Relaxed structures from a DFT study of Mg on Ga's site next to O on As's site in GaAs (F-43m)

They can include metastable forms and reference structures, such as a clean host or a free molecule. Learned potentials proposed many of the starting structures, and made any amorphous part.

A periodic cell (As127Ga127MgO), relaxed in DD-r2SCAN (8.6% exact exchange):
256
Lattice="-11.3152 11.3152 11.3152 11.3152 -11.3152 11.3152 11.3152 11.3152 -11.3152" pbc="T T T"
Ga 11.345 8.517 -8.516
As 7.077 7.077 -7.077
As 12.726 7.079 -7.078
As 9.908 9.91 -7.093
As 7.092 12.724 -7.093
Ga 5.669 5.661 -5.661
Ga 11.319 5.664 -5.663
Ga 16.961 5.661 -5.66
Ga 8.497 8.499 -5.673
Ga 14.141 8.482 -5.656
Ga 5.672 11.32 -5.669
Ga 8.483 14.144 -5.663
As 7.092 4.252 -4.251
As 12.727 4.245 -4.244
As 18.369 4.242 -4.241
As 4.246 7.067 -4.243
As 9.903 7.079 -4.249
As 15.554 7.07 -4.237
As 7.075 9.898 -4.248
As 4.249 12.728 -4.248
As 9.899 12.728 -4.248
Ga 5.686 2.843 -2.842
Ga 11.318 2.829 -2.828
Ga 16.962 2.819 -2.819
Ga 2.838 5.671 -2.808
Ga 8.496 5.665 -2.829
Ga 14.139 5.656 -2.825
Ga 5.662 8.485 -2.828
Ga 11.315 8.49 -2.832
Ga 2.833 11.32 -2.826
Ga 8.486 11.314 -2.833
Ga 5.655 14.147 -2.829
Ga 2.814 16.987 -2.812
As 7.072 1.411 -1.411
As 12.732 1.414 -1.413
As 18.379 1.412 -1.412
As 4.204 4.177 -1.433
As 9.905 4.245 -1.412
As 15.551 4.244 -1.409
As 7.051 7.046 -1.412
As 1.412 7.078 -1.414
As 12.726 7.075 -1.413
As 4.247 9.9 -1.414
As 9.891 9.892 -1.414
As 7.071 12.729 -1.417
As 4.24 15.561 -1.416
As 1.412 18.413 -1.408
O 1.863 1.27 -1.271
Mg 0.403 0.29 -0.29
Ga 2.793 2.586 -0.172
Ga 5.683 -0.022 0.022
Ga 11.316 0 0
Ga 16.97 -0.004 0.005
Ga 8.49 2.826 -0.004
Ga 14.141 2.833 0.013
Ga 0.031 5.645 0.007
Ga 5.625 5.616 -0.001
Ga 11.317 5.66 0.006
Ga 16.956 5.661 0.011
Ga 2.832 8.489 0.001
Ga 8.475 8.472 0.002
Ga -0.003 11.318 0.007
Ga 5.661 11.316 0.002
Ga 11.312 11.309 -0.003
Ga 2.826 14.149 0
Ga 8.488 14.139 -0.003
Ga 5.664 16.963 0
Ga 19.776 2.792 0.059
Ga 2.831 19.792 0.063
As 1.419 4.109 1.309
As 1.429 -1.395 1.396
As 7.093 -1.429 1.43
As 12.732 -1.414 1.415
As 18.404 -1.405 1.406
As 4.231 1.367 1.406
As 9.904 1.415 1.415
As 15.557 1.415 1.42
As 7.067 4.232 1.41
As 12.733 4.259 1.433
As 18.369 4.256 1.421
As -1.409 7.053 1.412
As 4.232 7.052 1.404
As 9.9 7.072 1.422
As 1.41 9.897 1.415
As 7.07 9.893 1.418
As 12.725 9.901 1.418
As -1.424 12.729 1.424
As 4.239 12.728 1.412
As 9.9 12.723 1.414
As 7.077 15.55 1.412
As 1.412 15.563 1.411
As -1.407 18.409 1.406
As 4.264 18.362 1.425
Ga 5.66 -2.836 2.836
Ga 11.312 -2.823 2.824
Ga 16.988 -2.818 2.819
Ga 2.831 -0.063 2.839
Ga 8.492 0.002 2.834
Ga 14.144 0.001 2.834
Ga 19.854 0.031 2.772
Ga -0.046 2.814 2.81
Ga 5.636 2.818 2.807
Ga 11.316 2.831 2.83
Ga 16.97 2.83 2.839
Ga 2.817 5.577 2.758
Ga -2.833 5.652 2.838
Ga 8.481 5.653 2.826
Ga 0 8.473 2.827
Ga 5.651 8.471 2.824
Ga 11.315 8.488 2.842
Ga -2.84 11.314 2.844
Ga 2.824 11.314 2.826
Ga 8.492 11.308 2.834
Ga 0 14.148 2.826
Ga 5.651 14.146 2.825
Ga -2.818 16.989 2.816
Ga 2.826 16.972 2.833
Ga 14.14 5.684 2.86
As 7.076 -4.248 4.249
As 12.737 -4.235 4.236
As 9.906 -1.412 4.248
As 15.565 -1.415 4.241
As 1.412 1.408 4.218
As 7.062 1.414 4.234
As 12.73 1.417 4.247
As -1.411 4.249 4.249
As 4.233 4.227 4.23
As 9.9 4.243 4.24
As 1.419 7.024 4.201
As -4.247 7.076 4.248
As 7.068 7.067 4.24
As -1.415 9.894 4.243
As 4.234 9.89 4.232
As 1.411 12.729 4.241
As 7.059 12.719 4.237
As -1.412 15.565 4.236
As 4.239 15.553 4.245
As 4.264 -1.424 4.269
As 15.554 4.25 4.254
As 12.734 7.115 4.292
As 9.906 9.903 4.263
As -4.264 12.727 4.27
Ga 11.293 -5.629 5.629
Ga 0.002 0.005 5.642
Ga 2.813 2.813 5.644
Ga 5.649 5.649 5.647
Ga 2.824 8.455 5.631
Ga 8.454 14.159 5.637
Ga 8.481 -2.821 5.656
Ga 14.15 -2.824 5.66
Ga 5.664 0.001 5.667
Ga 11.317 0.005 5.662
Ga 8.479 2.83 5.651
Ga 14.142 2.833 5.666
Ga -5.666 5.669 5.667
Ga -0.002 5.658 5.657
Ga 11.313 5.658 5.658
Ga -2.835 8.49 5.663
Ga 8.483 8.478 5.663
Ga -5.69 11.317 5.7
Ga 0.002 11.309 5.656
Ga 5.641 11.305 5.654
Ga -2.819 14.145 5.651
Ga 2.824 14.141 5.66
As 12.755 -7.045 7.046
As 9.896 -4.235 7.074
As 1.412 -1.411 7.068
As 7.077 -1.412 7.081
As 12.733 -1.412 7.074
As 4.24 1.417 7.07
As 9.896 1.417 7.071
As -4.247 4.247 7.071
As 1.413 4.238 7.068
As 7.068 4.244 7.069
As 12.728 4.248 7.078
As -7.082 7.085 7.088
As -1.415 7.075 7.073
As 4.239 7.062 7.066
As 9.904 7.066 7.067
As -4.249 9.905 7.084
As 1.418 9.883 7.056
As 7.054 9.895 7.06
As -7.111 12.749 7.138
As -1.41 12.728 7.07
As 4.236 12.724 7.072
As 9.855 12.688 7.057
Ga 11.049 -8.233 8.234
Ga 8.454 -5.636 8.472
Ga 5.651 -2.824 8.485
Ga 11.314 -2.82 8.488
Ga 2.826 0.001 8.482
Ga 8.488 0.004 8.492
Ga -0.006 2.828 8.481
Ga 5.655 2.83 8.484
Ga 11.309 2.834 8.488
Ga 2.827 5.65 8.483
Ga -2.837 5.665 8.485
Ga 8.483 5.664 8.486
Ga -5.679 8.508 8.498
Ga 0.001 8.485 8.485
Ga 5.655 8.476 8.485
Ga 11.269 8.505 8.501
Ga -2.826 11.319 8.49
Ga 2.826 11.303 8.483
Ga 8.461 11.257 8.524
Ga -8.522 11.487 8.729
As 9.855 -7.056 9.943
As 7.059 -4.237 9.912
As 4.239 -1.411 9.903
As 9.9 -1.413 9.907
As 1.41 1.414 9.9
As 7.071 1.417 9.902
As 12.726 1.416 9.902
As -1.419 4.245 9.899
As 4.249 4.249 9.903
As 9.899 4.249 9.903
As -4.253 7.082 9.902
As 1.415 7.069 9.898
As 7.092 7.094 9.906
As -7.084 9.91 9.948
As -1.411 9.901 9.9
As 4.242 9.895 9.9
As 9.967 9.976 9.908
Ga 2.824 -2.825 11.317
Ga 8.492 -2.834 11.323
Ga 5.661 -0.002 11.315
Ga 2.833 2.827 11.311
Ga 8.486 2.833 11.317
Ga 0.002 5.654 11.311
Ga 5.672 5.67 11.311
Ga 11.317 5.674 11.311
Ga -2.823 8.482 11.313
Ga 2.829 8.482 11.315
Ga 8.539 8.543 11.285
As 9.967 -9.908 12.655
As 4.234 -4.231 12.741
As 7.07 -1.418 12.738
As 4.247 1.414 12.73
As 1.418 4.241 12.727
As 7.075 4.248 12.733
As -1.41 7.068 12.728
As 4.25 7.075 12.731
Ga 2.832 -0.001 14.141
Ga -0.001 2.828 14.135
Ga 5.662 2.829 14.146
Ga -2.834 5.66 14.137
Ga 2.835 5.655 14.14
Ga 5.65 -2.823 14.159
As 4.232 -1.404 15.579
As 1.412 1.414 15.553
As -1.419 4.241 15.55
As 4.246 4.243 15.564
Ga 0.031 -0.006 16.986
Ga 2.838 2.808 16.96
Ga 2.817 -2.757 17.054
As 1.419 -1.309 18.522

A periodic cell (As127Ga127MgO, charge -1, net moment 1 μB), relaxed in DD-r2SCAN (8.6% exact exchange):
256
Lattice="-11.3152 11.3152 11.3152 11.3152 -11.3152 11.3152 11.3152 11.3152 -11.3152" pbc="T T T"
As 12.726 9.899 -9.894
Ga 11.306 8.489 -8.469
Ga 8.492 11.314 -8.476
As 7.069 7.077 -7.056
As 12.681 7.067 -7.022
As 9.893 9.894 -7.049
Ga 14.136 8.488 -5.655
Ga 5.647 5.676 -5.634
Ga 11.232 5.674 -5.571
Ga 16.966 5.66 -5.648
Ga 8.469 8.488 -5.615
As 7.069 9.951 -4.254
As 7.048 4.274 -4.184
As 12.713 4.251 -4.228
As 4.27 7.113 -4.215
As 15.55 7.073 -4.236
As 12.726 9.896 -4.247
As 9.782 7.062 -4.105
Ga 11.307 2.83 -2.817
Ga 16.969 2.83 -2.831
Ga 2.852 5.676 -2.839
Ga 14.125 5.67 -2.812
Ga 5.705 8.536 -2.78
Ga 11.281 8.527 -2.812
Ga 8.525 11.321 -2.832
Ga 5.666 14.142 -2.819
Ga 2.828 16.974 -2.825
Ga 8.335 5.64 -2.581
As 1.437 1.431 -1.414
As 12.729 1.41 -1.412
As 9.916 4.222 -1.365
As 15.554 4.245 -1.418
As 4.301 4.274 -1.437
As 1.429 7.077 -1.417
As 12.699 7.072 -1.409
As 9.81 9.837 -1.415
As 4.231 9.951 -1.416
As 7.07 12.72 -1.416
As 4.241 15.561 -1.411
O 7.301 6.466 -1.184
Mg 8.136 8.079 -0.349
Ga 5.904 5.64 -0.15
Ga 0.013 0.01 0
Ga 8.512 2.793 0.027
Ga 14.152 2.82 0.001
Ga 2.87 2.859 -0.007
Ga 0.01 5.663 -0.01
Ga 2.871 8.488 -0.017
Ga 14.122 8.483 -0.006
Ga 0.01 11.314 0.006
Ga 5.653 11.321 0.04
Ga 11.245 11.258 -0.042
Ga 8.479 14.135 -0.007
Ga 2.817 14.16 0.01
Ga 5.65 16.972 0.011
Ga 2.823 19.798 0.006
Ga 11.314 5.657 0.064
As 4.381 7.062 1.296
As 7.07 9.837 1.324
As 18.391 -1.414 1.419
As -1.407 1.416 1.417
As 4.252 1.415 1.41
As 9.919 1.382 1.434
As 15.566 1.41 1.414
As 7.12 4.222 1.431
As 12.75 4.222 1.424
As 1.436 4.254 1.4
As -1.406 7.077 1.408
As 9.855 7.072 1.37
As 15.551 7.074 1.408
As 1.436 9.894 1.407
As 12.699 9.893 1.401
As -1.413 12.731 1.422
As 9.886 12.711 1.401
As 4.227 12.753 1.42
As 1.398 15.57 1.427
As 7.07 15.557 1.417
As -1.422 18.392 1.424
As 4.225 18.382 1.432
Ga 2.915 5.674 2.747
Ga 5.654 -2.833 2.832
Ga 16.975 -2.829 2.836
Ga 2.831 0.003 2.825
Ga 8.486 -0.015 2.838
Ga 14.147 -0.002 2.829
Ga 0.016 2.838 2.819
Ga 5.668 2.83 2.821
Ga 11.324 2.822 2.839
Ga 16.976 2.84 2.819
Ga 8.549 5.657 2.828
Ga 14.143 5.658 2.833
Ga 11.27 8.449 2.785
Ga 0.017 8.489 2.821
Ga 5.673 8.527 2.796
Ga -2.83 11.326 2.842
Ga 2.831 11.321 2.832
Ga 8.444 11.258 2.759
Ga 5.651 14.147 2.837
Ga -0.01 14.153 2.846
Ga -2.84 16.978 2.84
Ga 2.796 16.979 2.863
As 7.07 -4.247 4.248
As 12.735 -4.244 4.249
As 4.24 -1.417 4.242
As 15.561 -1.409 4.244
As 1.419 1.418 4.238
As 7.074 1.41 4.243
As 18.392 1.435 4.231
As 15.562 4.247 4.243
As -1.403 4.255 4.228
As 4.257 4.251 4.227
As 1.464 7.067 4.195
As 7.077 7.072 4.214
As 12.715 7.075 4.23
As -1.408 9.899 4.24
As 4.238 9.896 4.241
As 9.886 9.893 4.213
As 1.409 12.733 4.248
As 7.075 12.709 4.218
As 9.902 -1.424 4.251
As 12.736 1.408 4.25
As 9.909 4.222 4.264
As -4.244 12.746 4.267
As -1.43 15.57 4.265
As 4.235 15.564 4.254
Ga 16.97 0.025 5.646
Ga -2.82 2.845 5.647
Ga 2.836 2.838 5.645
Ga 0.033 5.663 5.626
Ga 5.673 5.67 5.639
Ga 8.479 8.483 5.636
Ga 14.132 8.48 5.647
Ga 5.655 11.317 5.645
Ga 11.297 11.302 5.635
Ga 8.48 14.128 5.642
Ga 8.486 -2.835 5.664
Ga 14.153 -2.822 5.668
Ga 0.002 0.006 5.661
Ga 5.655 -0.001 5.658
Ga 11.315 -0.002 5.662
Ga 8.487 2.82 5.667
Ga 14.145 2.836 5.659
Ga -5.655 5.658 5.658
Ga 11.318 5.658 5.657
Ga -2.824 8.483 5.653
Ga 2.83 8.488 5.65
Ga -0.005 11.318 5.661
Ga -2.837 14.174 5.699
Ga 2.815 14.153 5.666
As 12.742 -7.068 7.075
As 9.905 -4.248 7.076
As 7.071 -1.415 7.074
As 12.73 -1.409 7.075
As -1.409 1.438 7.057
As 4.239 1.416 7.069
As 9.9 1.41 7.08
As 15.557 1.429 7.071
As -4.24 4.246 7.071
As 1.424 4.249 7.064
As 7.068 4.245 7.068
As 12.728 4.247 7.076
As -1.397 7.067 7.055
As 4.249 7.073 7.064
As 9.894 7.074 7.065
As 15.553 7.072 7.067
As -4.244 9.894 7.068
As 1.412 9.898 7.07
As 7.073 9.902 7.064
As 12.718 9.896 7.062
As -1.42 12.73 7.081
As 4.239 12.731 7.069
As 7.073 15.551 7.066
Ga 8.485 -5.662 8.486
Ga 5.65 -2.824 8.489
Ga 11.321 -2.829 8.489
Ga 2.815 0.002 8.485
Ga 8.486 -0.003 8.493
Ga 14.131 0.025 8.485
Ga 0.007 2.832 8.48
Ga 5.655 2.83 8.483
Ga 11.305 2.84 8.49
Ga -2.819 5.656 8.48
Ga 2.838 5.66 8.481
Ga 8.48 5.663 8.482
Ga -5.66 8.481 8.484
Ga 0.002 8.482 8.484
Ga 5.659 8.491 8.48
Ga 11.308 8.484 8.481
Ga -2.833 11.308 8.489
Ga 2.828 11.314 8.484
Ga 8.487 11.315 8.48
Ga -5.672 14.113 8.473
As 9.906 -7.074 9.899
As 7.072 -4.239 9.898
As 4.234 -1.413 9.902
As 9.905 -1.414 9.905
As 1.388 1.394 9.904
As 7.069 1.414 9.903
As 12.716 1.435 9.907
As -1.413 4.242 9.9
As 4.237 4.236 9.903
As 9.89 4.252 9.904
As -4.245 7.067 9.9
As 1.418 7.069 9.899
As 7.069 7.076 9.901
As 12.723 7.073 9.902
As -7.077 9.894 9.901
As -1.414 9.893 9.9
As 4.245 9.9 9.9
As 9.906 9.908 9.901
As -4.24 12.723 9.905
As 7.073 12.73 9.898
Ga 8.489 -8.487 11.314
Ga 5.652 -5.652 11.31
Ga 8.487 -2.824 11.318
Ga 5.65 0 11.317
Ga 2.812 2.813 11.31
Ga 8.485 2.828 11.319
Ga 0.001 5.653 11.314
Ga 5.656 5.653 11.315
Ga 11.305 5.665 11.321
Ga -2.83 8.48 11.315
Ga 2.835 8.48 11.315
Ga 8.488 8.491 11.316
Ga -5.656 11.308 11.312
Ga 0.008 11.3 11.316
Ga 5.663 11.312 11.316
As 7.074 -7.063 12.719
As 7.071 -1.407 12.736
As 4.236 1.413 12.734
As 1.411 4.236 12.732
As 7.069 4.242 12.735
As -1.414 7.068 12.731
As 4.246 7.067 12.734
As -4.245 9.893 12.73
As 1.421 9.891 12.732
Ga 8.491 -5.65 14.134
Ga 5.652 -2.831 14.138
Ga 2.806 -0.013 14.127
Ga -0.015 2.81 14.13
Ga -2.83 5.653 14.146
Ga 2.827 5.652 14.148
Ga 0.002 8.48 14.147
Ga 5.652 2.829 14.152
As 4.233 -1.419 15.547
As 7.073 -4.242 15.553
As 1.407 1.409 15.552
As -1.413 4.236 15.556
As 4.246 4.247 15.572
Ga 5.653 -0.012 16.964
Ga 2.823 2.822 16.968
Ga 0.003 5.651 16.972
As -1.411 1.413 18.38
As 4.232 1.393 18.377
Ga 2.819 -0.012 19.797
Ga 0.007 2.829 19.796

A periodic cell (As127Ga127MgO, charge -2), relaxed in DD-r2SCAN (8.6% exact exchange):
256
Lattice="-11.3152 11.3152 11.3152 11.3152 -11.3152 11.3152 11.3152 11.3152 -11.3152" pbc="T T T"
As 12.721 9.895 -9.892
Ga 11.298 8.492 -8.462
Ga 8.491 11.318 -8.471
As 7.066 7.079 -7.041
As 12.673 7.066 -7.016
As 9.886 9.892 -7.041
Ga 5.626 5.706 -5.597
Ga 11.217 5.681 -5.559
Ga 16.963 5.662 -5.645
Ga 8.442 8.514 -5.586
Ga 14.126 8.489 -5.649
As 12.709 4.248 -4.23
As 7.042 4.255 -4.197
As 15.545 7.074 -4.233
As 12.713 9.893 -4.243
As 7.025 9.963 -4.249
As 9.761 7.054 -4.093
As 4.361 7.18 -4.125
Ga 2.888 5.706 -2.86
Ga 8.513 11.309 -2.86
Ga 14.116 5.67 -2.811
Ga 11.257 8.528 -2.803
Ga 5.666 14.134 -2.82
Ga 2.825 16.972 -2.826
Ga 8.356 5.557 -2.578
Ga 5.968 8.471 -2.518
As 4.237 9.963 -1.461
As 1.433 1.423 -1.417
As 9.952 4.176 -1.365
As 15.551 4.244 -1.419
As 4.289 4.255 -1.443
As 1.445 7.079 -1.419
As 12.69 7.071 -1.41
As 9.785 9.835 -1.408
As 7.066 12.712 -1.419
As 4.24 15.562 -1.413
O 7.404 6.218 -1.082
Mg 7.971 8.05 -0.515
Ga 5.908 5.557 -0.129
Ga 11.231 11.254 -0.057
Ga 0.009 0.007 -0.002
Ga 16.978 -0.002 0.004
Ga 2.866 2.849 -0.011
Ga 8.518 2.782 0.032
Ga 14.148 2.821 0.003
Ga 0.022 5.668 -0.02
Ga 2.9 8.514 -0.044
Ga 14.111 8.483 -0.009
Ga 0.015 11.318 0.006
Ga 5.625 11.309 0.028
Ga 8.471 14.127 -0.015
Ga 2.812 14.164 0.012
Ga 5.648 16.97 0.011
Ga 2.819 19.797 0.006
Ga 11.29 5.666 0.065
As 4.392 7.054 1.275
As 9.793 7.106 1.308
As 7.078 9.835 1.299
As 18.389 -1.412 1.424
As -1.408 1.416 1.416
As 4.249 1.407 1.412
As 9.923 1.37 1.438
As 15.564 1.411 1.416
As 12.739 4.228 1.42
As 1.439 4.254 1.396
As -1.4 7.078 1.401
As 15.545 7.074 1.403
As 1.444 9.892 1.4
As 12.686 9.892 1.394
As -1.414 12.731 1.422
As 9.882 12.71 1.397
As 4.227 12.761 1.421
As 1.393 15.574 1.429
As -1.428 18.393 1.429
As 4.222 18.381 1.434
As 7.121 4.176 1.466
Ga 2.926 5.681 2.731
Ga 8.429 11.254 2.746
Ga 5.652 -2.836 2.835
Ga 11.334 -2.843 2.848
Ga 16.975 -2.828 2.849
Ga 2.828 -0.001 2.825
Ga 8.49 -0.025 2.842
Ga 14.151 -0.009 2.837
Ga 0.019 2.84 2.816
Ga 5.668 2.802 2.844
Ga 11.325 2.819 2.84
Ga 16.978 2.849 2.812
Ga 8.551 5.666 2.804
Ga 14.136 5.658 2.829
Ga 11.236 8.434 2.751
Ga 0.024 8.492 2.812
Ga 5.683 8.528 2.772
Ga -2.831 11.322 2.838
Ga 2.831 11.325 2.826
Ga -0.014 14.155 2.849
Ga 5.647 14.152 2.836
Ga -2.849 16.983 2.852
Ga 2.79 16.982 2.867
As 7.07 -4.248 4.25
As 4.236 -1.421 4.246
As 1.418 1.417 4.237
As 18.391 1.451 4.22
As 4.256 4.248 4.224
As -1.401 4.259 4.223
As 15.558 4.251 4.238
As 1.469 7.066 4.187
As 7.076 7.071 4.204
As 12.698 7.078 4.212
As -1.407 9.895 4.235
As 4.243 9.893 4.228
As 9.88 9.892 4.201
As 1.408 12.732 4.247
As 7.074 12.713 4.214
As 12.759 -4.236 4.274
As 9.907 -1.43 4.255
As 15.563 -1.407 4.254
As 7.076 1.39 4.258
As 12.737 1.408 4.252
As 9.905 4.228 4.254
As -4.246 12.738 4.262
As -1.434 15.569 4.268
As 4.233 15.568 4.256
Ga 16.985 0.034 5.642
Ga -2.818 2.849 5.642
Ga 2.835 2.84 5.642
Ga 0.038 5.667 5.62
Ga 5.675 5.67 5.631
Ga -2.823 8.481 5.649
Ga 2.836 8.489 5.641
Ga 8.476 8.483 5.626
Ga 14.121 8.475 5.635
Ga 5.654 11.316 5.636
Ga 11.291 11.298 5.626
Ga 8.48 14.129 5.64
Ga 8.489 -2.84 5.668
Ga 14.207 -2.84 5.721
Ga -0.004 0.01 5.661
Ga 5.653 -0.012 5.668
Ga 11.322 -0.009 5.666
Ga 8.489 2.821 5.662
Ga 14.147 2.837 5.662
Ga -5.656 5.657 5.655
Ga 11.315 5.658 5.651
Ga -0.004 11.314 5.657
Ga -2.841 14.165 5.695
Ga 2.813 14.155 5.665
As 12.756 -7.059 7.081
As 9.911 -4.249 7.078
As 7.072 -1.421 7.081
As 12.74 -1.407 7.077
As -1.409 1.446 7.056
As 4.236 1.413 7.069
As 9.902 1.411 7.078
As 15.553 1.432 7.067
As -4.243 4.247 7.069
As 7.067 4.244 7.065
As 1.426 4.253 7.063
As 12.723 4.251 7.073
As -1.396 7.066 7.051
As 4.253 7.074 7.059
As 9.888 7.074 7.06
As 15.547 7.072 7.061
As -4.245 9.89 7.065
As 1.416 9.894 7.066
As 7.073 9.904 7.059
As 12.712 9.893 7.057
As -1.417 12.722 7.078
As 4.239 12.729 7.065
As 7.073 15.552 7.067
Ga 8.489 -5.662 8.484
Ga 5.647 -2.825 8.492
Ga 11.335 -2.828 8.49
Ga 2.807 0.001 8.484
Ga 8.489 -0.002 8.493
Ga 14.128 0.034 8.499
Ga 0.006 2.836 8.477
Ga 5.654 2.829 8.482
Ga 11.298 2.849 8.492
Ga -2.819 5.655 8.477
Ga 2.841 5.662 8.477
Ga 8.475 5.665 8.48
Ga -5.663 8.477 8.481
Ga 0.005 8.48 8.481
Ga 5.663 8.49 8.477
Ga 11.303 8.481 8.478
Ga -2.833 11.304 8.488
Ga 2.838 11.303 8.483
Ga 8.487 11.317 8.476
Ga -5.674 14.103 8.471
Ga 0.014 14.117 8.497
Ga 5.652 14.144 8.483
As 9.91 -7.073 9.897
As 7.073 -4.239 9.896
As 4.229 -1.411 9.903
As 9.91 -1.412 9.903
As 1.385 1.398 9.904
As 7.068 1.415 9.903
As 12.705 1.451 9.905
As -1.414 4.242 9.9
As 4.237 4.237 9.902
As 9.881 4.259 9.905
As -4.245 7.066 9.9
As 1.42 7.067 9.9
As 7.067 7.077 9.902
As 12.719 7.072 9.901
As -7.08 9.89 9.899
As -1.413 9.888 9.899
As 4.251 9.894 9.902
As 9.902 9.906 9.9
As -4.239 12.716 9.906
As 1.429 12.705 9.906
As 7.073 12.73 9.898
Ga 8.492 -8.486 11.311
Ga 5.65 -5.65 11.305
Ga 8.49 -2.823 11.313
Ga 5.647 0.002 11.317
Ga 2.81 2.814 11.309
Ga 8.482 2.83 11.322
Ga 0.001 5.651 11.315
Ga 5.654 5.653 11.318
Ga 11.298 5.668 11.324
Ga -2.827 8.476 11.318
Ga 2.839 8.475 11.319
Ga 8.484 8.493 11.32
Ga -5.657 11.304 11.312
Ga 0.013 11.29 11.32
As 7.075 -7.056 12.711
As 7.07 -1.409 12.731
As 4.233 1.414 12.736
As -4.244 4.242 12.73
As 1.413 4.238 12.735
As 7.067 4.242 12.74
As -1.406 7.068 12.738
As 4.248 7.066 12.741
As -4.246 9.888 12.732
As 1.426 9.885 12.736
Ga 8.495 -5.647 14.127
Ga 5.649 -2.834 14.133
Ga 2.796 -0.017 14.121
Ga -0.02 2.808 14.125
Ga -2.829 5.651 14.146
Ga 5.647 2.833 14.159
Ga 2.828 5.652 14.159
As 7.072 -4.243 15.549
As 4.227 -1.422 15.541
As 1.405 1.409 15.549
As -1.41 4.238 15.558
As 4.251 4.256 15.586
Ga 5.648 -0.018 16.96
Ga 2.821 2.824 16.966
Ga 0.014 5.652 16.973
As -1.409 1.414 18.378
As 4.228 1.385 18.372
Ga 2.815 -0.018 19.793
Ga 0.015 2.833 19.792
